* Sc3Co2B2N3 in I4/mmm, tetragonal: r2SCAN interband ε2 (3 eV) 10, interband ε2 (5 eV) 8.0
* PtCuAu in Cmcm: HSE06 calculated band gap 0.00 eV
* GaMnNb6 in Pm-3, cubic: r2SCAN field gradient Vzz (Nb) 11.7 ×10²¹ V/m², field gradient's asymmetry (Nb) 0.59, quadrupole coupling size (Nb) 90.5 MHz, highest NQR line (Nb) 14.6 MHz, field gradient Vzz (Mn) 0.00 ×10²¹ V/m², field gradient Vzz (Ga) 0.00 ×10²¹ V/m²
* Sn4Pt2Ru in R-3m, rhombohedral: r2SCAN states at the Fermi level 0.42 per eV per atom
* Ti4InC2 in R-3m: r2SCAN electrons per atom (filled shells, C 2p) 3.4, band centre from the Fermi level (filled shells, C 2p) -3.55 eV
* ScZr2 in C2/m: r2SCAN states at the Fermi level 0.87 per eV per atom
* Pd2SrAs2 in I4/mmm, tetragonal: r2SCAN plasma frequency 4.52 eV, rms Fermi velocity 7.33 ×10⁵ m/s, resistivity times mean free path 19.2 ×10⁻¹⁶ Ω m², lowest plasma frequency 2.93 eV, highest plasma frequency 5.13 eV, resistivity times mean free path along best axis 14.8 ×10⁻¹⁶ Ω m²
* Ba2AlSb2 in Ibam: r2SCAN+rVV10 electrons per atom (filled shells, Ba 5p) 6.0, band centre from the Fermi level (filled shells, Ba 5p) -14.57 eV, electrons per atom (filled shells, Al 3p) 2.0, electrons per atom (filled shells, Sb 5s) 1.6, band centre from the Fermi level (filled shells, Sb 5s) -9.67 eV, electrons per atom (filled shells, Sb 5p) 4.4
* SnSr2BaS4 in Imma, orthorhombic: r2SCAN+rVV10 formation energy -1.92 eV per atom
* SrLi2Se2 in P-3m1, trigonal: r2SCAN nearest neighbours (Li–Se) 2.58 Å, nearest neighbours (Sr–Se) 3.11 Å
* LaPtZn in P-6m2: r2SCAN unscreened plasma energy of free electrons 4.64 eV, least unscreened plasma energy over polarisations 4.13 eV, lowest plasmon 11.91 eV, plasmonic quality −ε1/ε2 at 633 nm 0.90, sunlight absorbed by an opaque piece 37 %, daylight through a 10 nm film 42 %
* Sn4GeS5 in I4: r2SCAN electron mass (in the ab plane) 0.29 m_e, electron mass (along c) 0.41 m_e
* ordered Zr0.5Ti0.5IrBi in Pm, monoclinic: r2SCAN energy above hull 48 meV/atom, cohesive energy 5.53 eV/atom, density 12.16 g/cm³, formation energy with spin-orbit coupling -0.601 eV/atom
* Li4AgAl in Immm: r2SCAN nearest neighbours (Li–Li) 2.62 Å, nearest neighbours (Ag–Al) 2.65 Å
* AuIrSe2 in R-3m: r2SCAN shifted to the HSE06 gap calculated onset above band gap 0.61 eV, onset of direct absorption at 10 per μm 2.29 eV, direct absorption at 589 nm 0.00 per μm, efficiency of an ideal solar cell 0.5 μm thick by direct absorption 12.9 %
* Zr4AuC2 in Cmcm: r2SCAN unscreened plasma energy of free electrons 3.03 eV, least unscreened plasma energy over polarisations 1.87 eV, lowest plasmon 15.54 eV, sunlight absorbed by an opaque piece 49 %, daylight through a 10 nm film 38 %, width of hyperbolic range 0.00 eV